Al2Au4Mn (space group I4/mmm, no. 139) | r²SCAN | magnitude of ms(Mn) with SOC 4.05 Bohr magnetons
Ti4Ta2Nb5 (space group P-1) | r²SCAN | magnitude of ms(Ti) with SOC 0.36 Bohr magnetons | total spin moment (SOC included) 2.01 μB per formula unit
Os2NiCsO8 (space group P-1, no. 2) | r2SCAN+U | magnitude of ms(Ni) with SOC 1.57 Bohr magnetons | magnitude of ms(Os) with SOC 0.44 Bohr magnetons | total spin moment (SOC included) 0.93 μB per formula unit
Ce2ScI6 (space group C2/m) | r2SCAN+rVV10 | magnitude of ms(Ce) with SOC 1.49 Bohr magnetons | magnitude of ms(Sc) with SOC 0.61 Bohr magnetons | total spin moment (SOC included) 4.98 μB per formula unit
U2PaK3Te6 (space group C2/m, no. 12) | r2SCAN+rVV10 | magnitude of ms(Pa) with SOC 1.29 Bohr magnetons | magnitude of ms(U) with SOC 2.64 Bohr magnetons
Pt2Cm2O7 (space group Fd-3m) | r²SCAN | size of the spin moment μS per curium atom with spin-orbit interaction included 6.09 Bohr magnetons
K5UBr8 (space group I-4) | r2SCAN+U | magnitude of ms(U) with SOC 2.72 Bohr magnetons | total spin moment (SOC included) 2.90 μB per formula unit
CuIr2Fe (space group C2/m, no. 12) | r²SCAN | magnitude of ms(Fe) with SOC 3.22 Bohr magnetons | magnitude of ms(Ir) with SOC 0.22 Bohr magnetons
IrMnZr (space group Imma, no. 74) | r²SCAN | magnitude of ms(Mn) with SOC 3.16 Bohr magnetons
ReO2Br2 (space group I4/mmm) | r2SCAN+rVV10 | magnitude of ms(Re) with SOC 0.19 Bohr magnetons
PtNi2Fe6 (space group C2/m, no. 12) | r²SCAN | magnitude of ms(Fe) with SOC 2.97 Bohr magnetons | magnitude of ms(Ni) with SOC 0.82 Bohr magnetons | magnitude of ms(Pt) with SOC 0.35 Bohr magnetons | total spin moment (SOC included) 18.94 μB per formula unit
TlHgNpBr6 (space group P312) | r2SCAN+rVV10 | magnitude of ms(Np) with SOC 3.57 Bohr magnetons
PuSc2Cs3Te6 (space group C2/m, no. 12) | r2SCAN+rVV10 | magnitude of ms(Pu) with SOC 4.77 Bohr magnetons
ReCs2ClF5 (space group I4mm, no. 107) | r²SCAN | magnitude of ms(Re) with SOC 1.40 Bohr magnetons
RbTiPo2 (space group C2/c) | r2SCAN+rVV10 | magnitude of ms(Ti) with SOC 1.00 Bohr magnetons
Cr2TeSe2 (space group Immm) | r²SCAN | magnitude of ms(Cr) with SOC 3.06 Bohr magnetons | magnitude of ms(Te) with SOC 0.16 Bohr magnetons | magnitude of ms(Se) with SOC 0.20 Bohr magnetons | total spin moment (SOC included) 6.02 μB per formula unit
Ru2BiLaO7 (space group Imma, no. 74) | r²SCAN | magnitude of ms(Ru) with SOC 1.06 Bohr magnetons | total spin moment (SOC included) 0.07 μB per formula unit
MnHgKCl5 (space group C2/c, no. 15) | r2SCAN+U+rVV10 | magnitude of ms(Mn) with SOC 4.32 Bohr magnetons
Tl2Fe(SO4)2·6H2O (space group P21/c) | r2SCAN+U | magnitude of ms(Fe) with SOC 3.48 Bohr magnetons | total spin moment (SOC included) 4.00 μB per formula unit
Bi2CuRuO6 (space group P21/c) | r²SCAN | magnitude of ms(Cu) with SOC 0.50 Bohr magnetons | magnitude of ms(Ru) with SOC 1.08 Bohr magnetons
GaAuSr4 (space group P4/mmm, no. 123) | r2SCAN+rVV10 | magnitude of ms(Ga) with SOC 0.15 Bohr magnetons
NpRb2O2F4 (space group C2/m, no. 12) | r2SCAN+U | magnitude of ms(Np) with SOC 0.74 Bohr magnetons | total spin moment (SOC included) 0.93 μB per formula unit
Mn4TiHf (space group R3m, no. 160) | r²SCAN | magnitude of ms(Hf) with SOC 0.37 Bohr magnetons | magnitude of ms(Ti) with SOC 1.02 Bohr magnetons | total spin moment (SOC included) 4.01 μB per formula unit
RhPu2N2 (space group I4/mmm) | r²SCAN | magnitude of ms(Pu) with SOC 3.65 Bohr magnetons